Computed values

In2Al3P3S3 (No. 25) by N12 -> formation energy from the elements -0.51 eV/atom
GaAlBAs3 (No. 8) by HSE -> formation energy from the elements -0.27 eV/atom
W5Nb (No. 123) by RPA@r²SCAN -> formation energy from the elements -0.03 eV/atom
Pb2AlBiO6 (No. 225) by HSE -> formation energy from the elements -1.39 eV/atom
Pb2H2Cl4 (No. 14) by LDA (remark: doubtful: it includes the strain energy of another functional's geometry) -> formation energy from the elements -0.67 eV/atom
PbSeS (P4/mbm) by LDA (remark: doubtful: it includes the strain energy of another functional's geometry) -> formation energy from the elements -0.34 eV/atom
Nb5CoSi2 (No. 115) by r²SCAN -> formation energy from the elements -0.34 eV/atom
Zn5HgSiO8 (No. 71) by r²SCAN+D3(BJ) (remark: doubtful: it includes the strain energy of another functional's geometry) -> formation energy from the elements -1.61 eV/atom